Mg(Au) in Au₂Ti [I4/mmm, No. 139] (dopant: Mg, 25%) was studied in PBEsol (remark: doubtful: the cells may differ in a second way, such as a distortion that only some of them made, so their differences needn't come from the stated change), where its lattice constant a equals 3.421 Å, its lattice constant c equals 8.553 Å, its mean distance from the doped site to its 10 nearest neighbours equals 2.851 Å and its change in volume per atom equals 1.248 %.

Within PBEsol, Co₃FeSc₂ [P6₃/mmc, No. 194] is found to have a lattice constant a of 4.861 Å, a lattice constant c of 7.727 Å, a density of 6.775 g/cm³, a mean distance to the nearest neighbour of 2.521 Å and a shortest distance between two atoms of 2.384 Å.

Within PBEsol, Ni(Mn) (site 1 of 2) in Mn₂Ti₃ [P4/mmm, No. 123] (substituted fraction x = 1/16) is found to have a lattice constant a of 2.960 Å, a lattice constant c of 15.41 Å, a mean distance from the doped site to its 8 nearest neighbours of 2.580 Å and a change in volume per atom of -0.066 %.

Within r2SCAN, Pb(Al) in Al₂GaP₂As [I4̄m2, No. 119] (dopant: Pb, 10%) is found to have a lattice constant a of 3.951 Å, a lattice constant c of 16.76 Å, a mean distance from the doped site to its 4 nearest neighbours of 2.714 Å and a change in volume per atom of 2.780 %.

Within r2SCAN+D3(BJ), ordered GaSe₀.₂₅S₀.₇₅ [P6̄m2, No. 187] is found to have a lattice constant a of 3.624 Å and a lattice constant c of 31.37 Å.

Within r2SCAN, As(Pd) in B20 AlPd (substituted fraction x = 1/16) is found to have a lattice constant a of 4.889 Å, a mean distance from the doped site to its 13 nearest neighbours of 2.860 Å and a change in volume per atom of 1.538 %.

Zn substituting for Ag in Ag2CdSiS4 [Pmn21] (1 in 8) was studied in r2SCAN, where its lattice constant a equals 7.846 Å, its lattice constant b equals 6.912 Å, its lattice constant c equals 6.576 Å, its mean distance from the doped site to its 4 nearest neighbours equals 2.385 Å and its change in volume per atom equals 0.200 %.

Within r2SCAN, RhMgSi₂ [Cmcm, No. 63] is found to have a lattice constant a of 3.732 Å, a lattice constant b of 8.941 Å and a lattice constant c of 7.238 Å.

Zn(Co) (site 1 of 7) in Pd₄Co₇Fe [P3m1, No. 156] (dopant: Zn, 3.57%) was studied in PBEsol, where its lattice constant a equals 2.606 Å, its lattice constant c equals 24.76 Å, its mean distance from the doped site to its 12 nearest neighbours equals 2.577 Å and its change in volume per atom equals 0.433 %.

Within r2SCAN, Sc(Ag) (site 2 of 2) in 4H-Ag (substituted fraction x = 1/36) is found to have a lattice constant a of 2.911 Å, a lattice constant c of 9.494 Å, a mean distance from the doped site to its 12 nearest neighbours of 2.920 Å and a change in volume per atom of 0.536 %.

GeSi6C6Sn [Cm] was studied in r2SCAN, where its lattice constant a equals 14.31 Å, its lattice constant b equals 3.216 Å and its lattice constant c equals 8.038 Å.

Si substituting for Ge (9-fold site) in Y2Sc4Ge3O2 [I4/mmm] (16.7% Si) was studied in r2SCAN, where its lattice constant a equals 4.256 Å, its lattice constant c equals 22.85 Å, its mean distance from the doped site to its 9 nearest neighbours equals 3.025 Å and its change in volume per atom equals -0.186 %.

Zn₄Mg₂S₅N [Cm, No. 8] (closely spaced impurity pair) was studied in r2SCAN, where its lattice constant a equals 10.51 Å, its lattice constant b equals 7.559 Å, its lattice constant c equals 11.39 Å and its shortest distance between the two N atoms equals 3.451 Å.

Within r2SCAN+D3(BJ), Bi2Te3-type In₂Te₃ is found to have a lattice constant a of 4.269 Å, a lattice constant c of 29.37 Å, a density of 6.583 g/cm³, a mean distance to the nearest neighbour of 2.932 Å and a mean spacing of the layers of 9.789 Å. When In2Te3 (R-3m) is measured, a = 4.27, c = 29.65 Å (tetradymite type, high-pressure phase). When In2Te3 (fcc, F-43m) is measured, the density is 5.78 g/cm³.

ZrHf₂N [Cmmm, No. 65] was studied in r2SCAN, where its lattice constant a equals 4.860 Å, its lattice constant b equals 9.081 Å, its lattice constant c equals 3.200 Å, its density equals 10.87 g/cm³, its mean distance to the nearest neighbour equals 2.236 Å and its shortest distance between two atoms equals 2.171 Å.

Within r2SCAN+D3(BJ), ordered HfSnS₂.₅Se₁.₅ [P3m1, No. 156] is found to have a lattice constant a of 3.696 Å and a lattice constant c of 24.13 Å.

Within r2SCAN, PtNa₂Se₂ [Cmc2₁, No. 36] is found to have a lattice constant a of 3.709 Å, a lattice constant b of 10.75 Å, a lattice constant c of 11.31 Å, a density of 5.880 g/cm³, a mean distance to the nearest neighbour of 2.674 Å and a shortest distance between two atoms of 2.482 Å.

Pb(Si) (site 8 of 8) in Si₄CGe₃ [Pmm2, No. 25] (dopant: Pb, 6.25%) was studied in r2SCAN, where its lattice constant a equals 3.729 Å, its lattice constant b equals 3.780 Å, its lattice constant c equals 21.40 Å, its mean distance from the doped site to its 2 nearest neighbours equals 2.471 Å and its change in volume per atom equals 2.720 %.

Co₃Rh₃MoTa [P6̄m2, No. 187] was studied in PBEsol, where its lattice constant a equals 5.317 Å and its lattice constant c equals 4.187 Å.

cubic pyrochlore Ta₂Pb₂O₇ was studied in HSE06, where its lattice constant a equals 10.71 Å, its density equals 9.596 g/cm³, its mean distance to the nearest neighbour equals 2.086 Å and its mean distance from Pb to its 2 nearest neighbours equals 2.320 Å.

Pt4Cu3 [R3] was studied in r2SCAN, where its lattice constant a equals 7.132 Å and its lattice constant c equals 6.596 Å.

Within r2SCAN, Mg(Ti) in Co₃Ru₃WTi [P4̄m2, No. 115] (substituted fraction x = 1/4) is found to have a lattice constant a of 3.710 Å, a lattice constant c of 7.388 Å, a mean distance from the doped site to its 12 nearest neighbours of 2.674 Å and a change in volume per atom of 0.226 %.

Ti₄C₂SbP [P6̄m2, No. 187] was studied in r2SCAN, where its lattice constant a equals 3.208 Å and its lattice constant c equals 12.32 Å.

Within r2SCAN, NaCrF6 [Fm-3m] is found to have a lattice constant a of 8.065 Å, a density of 2.393 g/cm³, a mean distance to the nearest neighbour of 1.828 Å and a shortest distance between two atoms of 1.766 Å.